Simulation summary

Ge2Si (Cm) by r2SCAN meta-GGA -> lattice constant a 6.811 Å, lattice constant b 11.80 Å, lattice constant c 6.500 Å
CaAuBi2 (P4/nmm, tetragonal), (1 0 0) surface, 11.7 Å film by r2SCAN-L (remark: doubtful: it includes the strain energy of another functional's geometry) -> surface energy 0.46 J/m2
rhombohedral Bi2Se3 (R-3m), Sc substituting for Bi, 1 in 14 by DFT-LDA (remark: doubtful: it includes the strain energy of another functional's geometry) -> substitution energy -3.12 eV
Zr4AlN3 (P63/mmc, hexagonal), S-on-N substitution (site 1 of 2), 1 in 18 by DFT-LDA (remark: doubtful: it includes the strain energy of another functional's geometry) -> substitution energy 2.51 eV
B5P2AsSb2 (C2, monoclinic), (1 0 0) surface, 11.5 Å film by DFT (PBEsol) -> surface energy 1.88 J/m2
CsSn2Br5 (Fmmm), neutral Br vacancy (4-fold site), 32-atom cell, from the pure elements by PBEsol+D3 (remark: doubtful: it includes the strain energy of another functional's geometry) -> formation energy 3.71 eV
SrY3In2 (Pmc21, orthorhombic), (1 1 0) surface, 14.0 Å film by HSE06 hybrid DFT (remark: doubtful: it includes the strain energy of another functional's geometry) -> surface energy 1.02 J/m2
hexagonal diamond Si, (10-11) surface, 13.2 Å film, hydrogen-capped by r2SCAN meta-GGA -> theoretical smallest direct gap 1.220 eV; vs lab value: bulk Si (diamond, Fd-3m): smallest direct gap 3.4 eV (approximate)
GeSiO4 (Cmmm, orthorhombic), P-on-O substitution (next to 2 Ge and 1 Si), 1 in 32 by DFT (PBEsol) -> theoretical widest gap near the Fermi level 0.911 eV, theoretical gap between filled and empty levels 0.911 eV
Ti3NbN (R-3m, rhombohedral), W-on-Nb substitution, 1 in 7 by r2SCAN meta-GGA -> substitution energy 0.20 eV
La2YNi2B2N3 (I4/mmm) by HSE06 hybrid DFT (remark: doubtful: it includes the strain energy of another functional's geometry) -> formation energy -1.08 eV/atom
Mg2Cd4S4TeSe (Cm, monoclinic) by SevenNet-0 (machine-learned potential) -> transverse speed of sound in a polycrystal 1.815 km/s, elastic Debye temperature 202.2 K
La2RhPtP2 (P-6m2, hexagonal), (11-20) surface, 6.2 Å film by r2SCAN meta-GGA -> density of states within about 0.2 eV of the Fermi level 0.695 states/eV per atom
Ta4Pd (Fmmm), (010) surface, 9.0 Å film by r2SCAN meta-GGA -> work function 4.67 eV
Fe13Ga3 (Amm2), Cd substituting for Ga (next to 12 Fe and 2 Ga), 1 in 6 by SOGGA (remark: doubtful: it includes the strain energy of another functional's geometry) -> substitution energy 2.00 eV
ZrTiS2Se2 (P2/m, monoclinic) by vdW-DF2 -> volume 24.9 Å³/atom
CaVCrB6 (Imm2, orthorhombic) by OFR2 -> formation energy -0.52 eV/atom
RuIr3 (P4/mmm) by DFT-LDA -> theoretical band gap 0.00 eV
Hf2Zr3MoN6 (P31m), neutral Mo-on-Hf antisite, 36-atom cell by r2SCAN meta-GGA -> density of states within about 0.4 eV of the Fermi level 0.366 states/eV per atom
W2N3 (P63/mmc, hexagonal) by rVV10 -> formation energy -0.14 eV/atom
Cd3Zn5S2Te6 (Cm, monoclinic), Ga-on-Cd substitution (next to 1 S and 3 Te), 1 in 6 by r2SCAN meta-GGA -> substitution energy 0.98 eV
Au12Ge (Im-3, cubic), Cu-on-Au substitution, 4.17% Cu by r2SCAN meta-GGA (remark: doubtful) -> density of states within about 0.4 eV of the Fermi level 0.343 states/eV per atom
Ba3SiGe2O9 (R-3m, rhombohedral) by DFT (PBEsol) -> bulk modulus 130 GPa
Sr2PdAuIn4 (Amm2, orthorhombic), (0 1 0) surface, 9.1 Å film by rev-vdW-DF2 (remark: doubtful: it includes the strain energy of another functional's geometry) -> surface energy 0.91 J/m2